hexagonal intermetallic PrCdGa (space group P-62m)
functional: r²SCAN
modulus of rigidity: 43 GPa
E-modulus: 106 GPa